DFT results

amorphous InGaZnO4 of low density (5.24 g/cm³), O atom (bonded to 1 In and 2 Ga; 2.97 Å from the defect) at an O vacancy holding two H (charge 0; as two H on metals; the missing O was bonded to 2 Ga and 1 Zn; nearest metals Ga at 1.9 Å, Zn at 2.1 Å, Ga at 2.2 Å, In at 3.4 Å and Ga at 3.7 Å) / HSE06 on r²SCAN geometries (remark: such values missed their lab check; a learned potential made the glass) / ¹⁷O NMR quadrupolar coupling parameter C_Q: 3.20 MHz